Computed values

| formula | system | functional | remark | log10 of the rate constant of the reaction from the adsorbed state in s⁻¹ (250 °C) |
|---|---|---|---|---|
| bare tungsten(110) | reaction [C2H5O]* + Mo(CO)6 → [C2H5O]Mo(CO)5* + CO at a full inhibitor layer of ethanol (bound by EtOH → C2H5O* + ½ H2; 6.7 per nm²), at a gas pressure of 10 Pa, in a 1.48 nm² simulation cell | transition-state theory on rev-vdW-DF2//r2SCAN+rVV10 | not checked against measurements; from a constrained structure, not a true saddle; with estimated vibrations | -36.7 |
| bare ruthenium(0001) | reaction [C4H7O]* + HfCp(NMe2)3 → NMe2* + [C4H7O]Hf(C5H5)(NMe2)2* (HfCp(NMe2)3 = (cyclopentadienyl)tris(dimethylamido)hafnium) at a full inhibitor layer of butanal (bound by butanal → C4H7O* + ½ H2; 3.8 per nm²), less one molecule per cell,, at a gas pressure of 10 Pa, in a 1.57 nm² simulation cell | transition-state theory on optB88-vdW//r2SCAN+rVV10 | not checked against measurements; from a constrained structure, not a true saddle; with estimated vibrations | -1.0 |
| a-Si3N4 with 4.3 NH2/nm² and 4.3 NH/nm² | reaction [C4H7O2]* + HfCl4 → Cl* + [C4H7O2]HfCl3 at a full inhibitor layer of butanoic acid (bound by nPrCOOH + NH2* → C4H7O2* + NH3; 4.3 per nm²), less one molecule per cell,, at a gas pressure of 10 Pa, in a 1.16 nm² simulation cell | transition-state theory on rev-vdW-DF2//r2SCAN+rVV10 | not checked against measurements; an unconfirmed saddle; its edge-sharing tetrahedra may be unusually reactive; one patch of a glass that a learned potential made; the slab has a lower form; with estimated vibrations | -4.6 |
| bare TiN(100) surface | reaction Mo(PhEt)2 → Mo(PhEt)* + PhEt* (Mo(PhEt)2 = bis(ethylbenzene)molybdenum) at a full inhibitor layer of acetylacetone (enol) (bound by Hacac → C5H7O2* + ½ H2; 3.4 per nm²), at a gas pressure of 10 Pa, in a 1.78 nm² simulation cell | transition-state theory on optB88-vdW//r2SCAN+rVV10 | not checked against measurements; a surface atom is drawn up, over an unknown barrier; from a constrained structure, not a true saddle; with estimated vibrations | -62.7 |
| a-SiO2 (4.1 OH/nm²) | reaction O-H* + HfCp2Me2 → O-Hf(C5H5)2Me* + CH4 (HfCp2Me2 = bis(cyclopentadienyl)dimethylhafnium) at a full inhibitor layer of butylphosphonic acid (bound by BuPO3H2 + OH* → PC4H10O3* + H2O; 3.4 per nm²), less one molecule per cell,, at a gas pressure of 10 Pa, in a 1.45 nm² simulation cell | transition-state theory on rev-vdW-DF2//r2SCAN+rVV10 | not checked against measurements; a higher saddle may lie on the way; one patch of a glass that a learned potential made; the slab has a lower form; with estimated vibrations | 2.4 |
| amorphous Al2O3 with 7.2 OH per nm² | reaction [C5H7O2]* + Hf(NMe2)4 → NMe2* + [C5H7O2]Hf(NMe2)3* (Hf(NMe2)4 = tetrakis(dimethylamido)hafnium) at a full inhibitor layer of acetylacetone (enol) (bound by Hacac + OH* → C5H7O2* + H2O; 3.6 per nm²), 1.11 nm² cell, gas at 10 Pa | transition-state theory on HSE06-D3(BJ)//r2SCAN+rVV10 | not checked against measurements; a higher saddle may lie on the way; from a constrained structure, not a true saddle; one patch of a glass that a learned potential made; the slab has a lower form; with estimated vibrations | -3.6 |
| a-HfO2 (6.7 OH/nm²) | reaction [C5H7O2]* + Hf(OtBu)4 → OtBu* + [C5H7O2]Hf(OtBu)3* (Hf(OtBu)4 = tetrakis(tert-butoxo)hafnium) at a full inhibitor layer of acetylacetone (enol) (bound by Hacac + OH* → C5H7O2* + H2O; 3.3 per nm²), less one molecule per cell,, at a gas pressure of 10 Pa, in a 1.19 nm² simulation cell | transition-state theory on ωB97M-V//r2SCAN+rVV10 | not checked against measurements; an unconfirmed saddle; crowded by its periodic images; one patch of a glass that a learned potential made; with estimated vibrations | -8.6 |
| a-TiO2 (4.1 OH/nm²) | reaction Hf(MeCp)2Me(OMe) → Hf(MeCp)2(OMe)* + Me* (Hf(MeCp)2Me(OMe) = methoxo(methyl)bis(methylcyclopentadienyl)hafnium), at a gas pressure of 10 Pa, in a 1.46 nm² simulation cell | transition-state theory on ωB97M-V//r2SCAN+rVV10 | r2SCAN+rVV10 missed its lab check on sticking probabilities; a lower path may exist; one patch of a glass that a learned potential made; the saddle covers only part of the step; with estimated vibrations | 3.2 |
| bare molybdenum(110) | reaction SiH2(NEt2)2 → SiH(NEt2)2* + H* (SiH2(NEt2)2 = bis(diethylamino)silane) at a full inhibitor layer of aniline (bound by aniline → C6H6N* + ½ H2; 2.6 per nm²), at a gas pressure of 10 Pa, in a 1.54 nm² simulation cell | transition-state theory on rev-vdW-DF2//r2SCAN+rVV10 | not checked against measurements; with estimated vibrations | -4.0 |
| bare Cu(111) | reaction Ru(EtCp)2 → Ru(EtCp)* + EtCp* (Ru(EtCp)2 = bis(ethylcyclopentadienyl)ruthenium) at a full inhibitor layer of butylamine (bound by BuNH2 → C4H10N* + ½ H2; 6.1 per nm²), less one molecule per cell,, 1.48 nm² cell, gas at 10 Pa | transition-state theory on optB88-vdW//r2SCAN+rVV10 | not checked against measurements; from a constrained structure, not a true saddle; the inhibitors move aside, over an unknown barrier; with estimated vibrations | -47.1 |